Within r²SCAN, the (10-12) hexagonal Laves phase MgIr<sub>2</sub> surface is found to have a work function of 4.53 eV.
Within r²SCAN, the (100) surface of BiPtS (P213) is found to have a work function of 4.60 eV.
Within r²SCAN, the (130) SrPdCd<sub>2</sub> surface (Cmcm) is found to have a work function of 3.35 eV.
the (103) UVC<sub>2</sub> surface (Pnma) was studied in r²SCAN, where its work function equals 3.64 eV.
Within r²SCAN, the (221) surface of HfZn2Al (P4/mmm) is found to have a work function of 4.19 eV.
Within r²SCAN, the (0001) surface of Ba5Sb3 (P63/mcm) is found to have a work function of 1.45 eV.
the (100) Hf<sub>4</sub>ON surface (P2<sub>1</sub>/c) was studied in r²SCAN, where its work function equals 3.83 eV.
Within RPBE, the (110) In<sub>3</sub>Te surface (Imma) is found to have a work function of 3.75 eV.